DFT results

With HSE06, we obtain for AgCuHgSnTe4 in I-4, #82 (temperature: 300) a phonon thermal conductivity along c at 300 K from Boltzmann transport calculations with the HSE06 hybrid functional of 1.60 W/(m K).

With HSE06, we obtain for Sc2SeO6 in P2_12_12_1, #19 (temperature: 300) a phonon thermal conductivity along c at 300 K from Boltzmann transport calculations with the HSE06 hybrid functional of 2.94 W/(m K).

With HSE06, we obtain for NbVO5 (niobium vanadium oxide) in P4/n, #85 (temperature: 300) a phonon thermal conductivity along c at 300 K from Boltzmann transport calculations with the HSE06 hybrid functional of 2.68 W/(m K).

Calculations on Th2N2Se in P-3m1 (temperature: 300) with HSE06 yield a phonon thermal conductivity along c at 300 K from Boltzmann transport calculations with the HSE06 hybrid functional of 8.05 W/(m K).

Calculations on CdInSbTe in R3m (temperature: 300) with HSE06 yield a phonon thermal conductivity along c at 300 K from Boltzmann transport calculations with the HSE06 hybrid functional of 6.24 W/(m K).

Calculations on Ba3ZnO4 in R-3c (temperature: 300) with HSE06 yield a phonon thermal conductivity along c at 300 K from Boltzmann transport calculations with the HSE06 hybrid functional of 1.61 W/(m K).

With HSE06, we obtain for SrAlGeF in P3m1, #156 (temperature: 300, grain: 20) a phonon thermal conductivity along c at 300 K from Boltzmann transport calculations with the HSE06 hybrid functional of 3.41 W/(m K).

With HSE06, we obtain for Cu2Ga2Te3Se in C2 (temperature: 300) a phonon thermal conductivity along c at 300 K from Boltzmann transport calculations with the HSE06 hybrid functional of 7.35 W/(m K).

Calculations on MgGaF5 in C2221 (temperature: 300) with HSE06 yield a phonon thermal conductivity along c at 300 K from Boltzmann transport calculations with the HSE06 hybrid functional of 6.06 W/(m K).

Calculations on BiAsO4 in I4_1/a, #88 (temperature: 300) with HSE06 yield a phonon thermal conductivity along c at 300 K from Boltzmann transport calculations with the HSE06 hybrid functional of 1.47 W/(m K).

Calculations on ordered AgIn0.5Ga0.5O2 in P2/m, #10 (temperature: 300) with HSE06 yield a phonon thermal conductivity along c at 300 K from Boltzmann transport calculations with the HSE06 hybrid functional of 20.90 W/(m K).

With HSE06, we obtain for Mg3WN4 (magnesium tungsten nitride) in Pmn2_1, #31 (temperature: 300) a phonon thermal conductivity along c at 300 K from Boltzmann transport calculations with the HSE06 hybrid functional of 39.21 W/(m K).